DFT results

Calculations on rhombohedral RbK2LaCl6 (R3, #146) (+4.5% uniaxial strain along [0001]) with rev-vdW-DF2 yield a calculated minimum direct band gap of 4.621 eV.

With PBEsol, we obtain for orthorhombic ordered SrS0.25Se0.75 (Cmmm, #65) a lowest zone-centre optic mode frequency (negative when imaginary) of 69.89 cm-1, an ε∞ (isotropic average) of 5.264 and a long-wavelength refractive index n∞ averaged over polarisation directions of 2.294.

With HISS, we obtain for L12 Ag3In (-0.5% uniaxial strain along [111]) (remark: doubtful: the k-mesh, or the interpolation on it, may be too coarse) a lowest zone-centre optic mode frequency (negative when imaginary) of 95.44 cm-1.

With r²SCAN, we obtain for Na3In3SeS5 (P31m) (at 2 GPa) (remark: without LO-TO splitting) a highest phonon wavenumber at q = 0 (without LO–TO splitting) of 292 cm-1.

Calculations on rhombohedral CIN (R3m, #160) (at 1 GPa) with rVV10 yield an average volume per atom of 23.0 Å3/atom.

Calculations on Mg2SiSeS3 (P1) with r²SCAN yield a me* of 0.46 m_0.

Calculations on tetragonal BaAuGaSn2 (I4mm, #107) with HSE06 yield an average volume per atom of 26.2 Å3/atom.

With LDA, we obtain for tetragonal Ac2NOBr (I-4m2, #119) an average volume per atom of 23.2 Å3/atom.

Calculations on monoclinic ZnC4H4S4 (C2, #5) with r²SCAN yield a calculated minimum direct band gap of 2.601 eV.

Calculations on cubic HfCuSn (F-43m, #216) with SCAN yield an E_f of -0.28 eV atom⁻¹.

Calculations on tetragonal SrAg2P (I-4m2, #119) with optB88-vdW yield an average volume per atom of 24.7 Å3/atom.

With vdW-DF3-opt2, we obtain for tetragonal TaVPd2Al2 (P-4m2, #115) an average volume per atom of 17.4 Å3/atom.

Calculations on orthorhombic BaSr2S3 (Immm, #71) with HSEsol (remark: doubtful) yield a me* of 0.40 m_0.

Calculations on orthorhombic InGa2AlAs4 (Amm2, #38) with PET-MAD-S 1.6 (machine-learned potential) yield an E_f of -0.45 eV atom⁻¹.

Calculations on monoclinic Ti2HfMoC4 (P2/m, #10) with PBEsol yield an E_f of -0.72 eV atom⁻¹.

With MS2, we obtain for orthorhombic TiW2TaSi4 (Pmm2, #25) a calculated band-gap energy of 0.00 eV.